| Formula | Space group | System | Method | Remark | Result |
|---|---|---|---|---|---|
| CaCs2S2Se2Zn2 | C2/m | - | GGA-PBEsol | - | shear modulus (Hill average) 18.23 GPa; Young's modulus (Hill average) 45.00 GPa; highest zone-centre vibration of the computed cell 261.4 cm⁻¹; energy of mixing from Cs2CaZn2S4 and Cs2CaZn2Se4 in the C2/m structure 12.14 meV/atom; Poisson's ratio (Hill average) 0.234; longitudinal speed of sound in a polycrystal 3.419 km/s |
| Ag5Cu | P-3m1 | (10-10) surface, 12.3 Å thick film | HSE06 | - | density of states within about 0.2 eV of the Fermi level 0.218 states/eV per atom |
| Ba2Li3N4Nb | C2/c | (001) surface, 4.8 Å thick film | HSE06 | - | electron affinity 0.88 eV |
| BMg2 | C2/m | P_{B} defect, 1 out of 18 | LDA | - | density of states within about 0.4 eV of the Fermi level 0.273 states/eV per atom |
| D022 NbPd3 | I4/mmm | V substituting for Nb, 1 in 9 | GGA-PBEsol | - | lattice constant a 3.873 Å; lattice constant c 7.935 Å; mean distance from the doped site to its 12 nearest neighbours 2.747 Å; change in volume per atom -0.612 % |
| Cd4OSSe2 | Pc | - | HSE06 | - | formation energy -0.80 eV/atom |
| MnWB4 | P21/m | - | GGA-PBEsol | - | magnetic moment 0.07 μB/atom |
| CdMnNbO6Zn | P1 | - | GGA-PBEsol | - | hole mass (harmonic mean over directions) 1.324 m_e; shear modulus (Hill average) 62.26 GPa; Young's modulus (Hill average) 162.5 GPa; highest zone-centre vibration of the computed cell 750.8 cm⁻¹; largest spin moment on one atom 3.223 μB; energy of mixing from Zn2MnNbO6 and Cd2MnNbO6 in the P1 structure 12.76 meV/atom |
| La2N3OTa | Immm | - | HSE06 | - | lattice constant a 3.974 Å; lattice constant b 4.051 Å; lattice constant c 12.80 Å; density 8.326 g/cm³; mean distance to the nearest neighbour 2.140 Å; shortest distance between two atoms 1.987 Å |
| Nb3Ir | Pm-3n | Cr substituting for Nb, 1 in 24 | r²SCAN | doubtful | substitution energy 0.90 eV |
| CuO3Si | Pmma | Nb_{Si} defect, dopant: Nb, 25% | r2SCAN+rVV10 | not the ground state | net spin moment of the cell 3 μB; largest spin moment on one atom 0.560 μB |
| AlBiO4 | Cmmm | (100) surface, 9.7 Å thick film | HISS+SOC | - | work function 8.00 eV |
| FInSe | C2/m | 2D sheet, 2 monolayers | LDA | - | ionization potential 6.16 eV |
| Bi2Br7Rb | P-1 | (100) surface, 14.7 Å thick film | r²SCAN | - | electron affinity 4.07 eV |
| Ag5Co4Cu3 | P3m1 | - | r2SCAN+rVV10 | - | density of states within about 0.4 eV of the Fermi level 0.557 states/eV per atom; spin polarisation near the Fermi level -51.90 %; largest spin moment on one atom 2.090 μB |
| Rb2HOCl | P21/m | - | PBEsol+D3(BJ) | doubtful: it includes the strain energy of another functional's geometry | formation energy -1.68 eV/atom |